{"compound": "Zn4P6ON12", "space_group": "I-43m", "system": "Zn vacancy, in equilibrium with the phases into which the crystal would decompose", "method": "r²SCAN with HSE06 band edges", "formation energy with Fermi level at valence band top (charge +2) [eV]": 4.14, "formation energy with Fermi level at valence band top (charge +1) [eV]": 5.38, "formation energy with Fermi level at valence band top (charge -1) [eV]": 6.15, "formation energy with Fermi level at valence band top (charge -2) [eV]": 7.67}